At the HSE06-D3(BJ)//r²SCAN+rVV10 level, the reaction O-Zr(NMe2)3* + H2O → O-Zr(NMe2)2(OH)* + HNMe2 (co-reactant's ligand exchange; following O-H* + Zr(NMe2)4 → O-Zr(NMe2)3* + HNMe2; the grafted Zr is bonded to two O and one OH of the surface) on hydroxylated m-HfO2(001) surface with 7.6 nm⁻² of bridging OH (1.06 nm² cell) shows an energy of the slab's lowest unoccupied state relative to the vacuum level after reaction and removal of any gas-phase product of -1.17 eV.